Simulation summary

We ran r2SCAN on r2SCAN+rVV10 geometries on a C atom (bonded to 3 H and C; 1.4 Å above the adsorbate-free surface's top heavy atom; one of 2 alike) of intact adsorbed InEt3 on α-cristobalite SiO2(101) with 4.9 single silanols per nm² (coverage 0.61 per nm²) and found that its atoms-in-molecules (AIM) charge on C in the ground state is 0.01 e, its Q_Bader of C (final state, incl. core-hole charge) is -1.12 e, its screening electrons gained by the adsorbate with the core hole (Bader count, which overstates charge transfer) is 0.04 and its highest minus lowest initial-state C 1s core-level shift (CLS) among like atoms is 0.20 eV.